A (100) film of RbCaSb (about 11 Å thick) was studied in DFT-PBEsol, where its IP equals 3.33 eV.

Within DFT-r2SCAN, a neutral Ge antisite on the Ni site (GeNi) (next to 2 Ni, 2 Pd and 6 Si) in monoclinic PdNi7Ge2Si6 in Pm (32-site supercell) is found to have an average outward displacement of the defect's nearest neighbors of 0.099 angstrom and a largest host-atom relaxation distance of 0.293 angstrom.

Within OFR2, neutral B in an interstitial position (B_i) in tetragonal YSc2Zn in P4/mmm (32-atom supercell, elemental reference states) (remark: doubtful: it includes the strain energy of another functional's geometry) is found to have a defect formation energy of -0.16 eV.

Sn-site Rh (RhSn) in Cu3Au-type Ni3Sn (site fraction 1/8) was studied in SCAN+rVV10, where its D(E) averaged from about 0.4 eV below to about 0.4 eV above EF equals 0.986 states/eV per atom.

A neutral vacancy on the Sc sublattice (VSc) (8-fold site) in rhombohedral Sc4Rh2CuZn in R-3m (32-site supercell) was studied in DFT-PBEsol, where its D(E) averaged from about 0.4 eV below to about 0.4 eV above EF equals 0.672 states/eV per atom.

Within AM05, orthorhombic Si4CGe3 in Pmm2 is found to have a D(E) averaged from about 0.4 eV below to about 0.4 eV above EF of 0.094 states/eV per atom.

Within DSH, Ag-site Mn (MnAg) (site 1 of 3) in tetragonal Ag6TaNbTe8 in P-4m2 (site fraction 1/12) (remark: doubtful) is found to have a calculated width of the largest electronic gap close to EF of 0.765 eV and a calculated electronic gap between occupied and empty levels of 0.765 eV.

Within MACE-MPA-0 (machine-learned potential), Fe-site Ni (NiFe) in hexagonal Fe3Al2Ge in P63/mmc (site fraction 1/18) is found to have a substitutional energy of -0.30 eV.

Within SCAN+rVV10, rhombohedral SrHfSb2 in R-3m is found to have a D(E) averaged from about 0.4 eV below to about 0.4 eV above EF of 0.214 states/eV per atom.

Ge-site Ga (GaGe) in rutile GeO2 in P42/mnm (site fraction 1/8) was studied in DFT-r2SCAN, where its cell length a equals 4.435 angstrom, its lattice parameter c equals 2.889 angstrom, its average distance from the dopant site to its 6 nearest neighbors equals 1.951 angstrom and its relative change in mean atomic volume equals 1.326 %.

Ir6Te15Se in R-3 (close pair) was studied in DFT-r2SCAN, where its shortest Se–Se distance equals 3.303 angstrom.

Within vdW-DF2, Si-site Sn (SnSi) in hexagonal Ti2SiN in P63/mmc (site fraction 1/8) is found to have a D(E) averaged from about 0.4 eV below to about 0.4 eV above EF of 0.500 states/eV per atom.

Within rVV10, a neutral vacancy on the Fe sublattice (VFe) in tetragonal Fe2SSe in P4mm (32-site supercell) (remark: doubtful) is found to have an average outward displacement of the defect's nearest neighbors of -0.020 angstrom and a largest host-atom relaxation distance of 0.061 angstrom.

Within PET-MAD-S 1.6 (machine-learned potential), In-site Pb (PbIn) (site 7 of 7) in monoclinic In7AsSb6 in Cm (site fraction 1/21) is found to have a substitutional energy of 0.85 eV.

A neutral Al-on-As antisite (site 2 of 6) in InGaAl4As6 in P3m1 (48-atom cell) was studied in DFT-HSE06 (remark: doubtful), where its calculated width of the largest electronic gap close to EF equals 0.330 eV, its cell spin magnetic moment equals 0.500 μ_B and its maximum atom-resolved spin moment equals 0.050 μ_B.

Within MACE-MPA-0 (machine-learned potential), a neutral Zr antisite on the Hf site (ZrHf) (site 2 of 3) in trigonal Hf3ZrC2Sn2 in P3m1 (32-atom supercell, elemental reference states) is found to have a defect formation energy of 0.00 eV.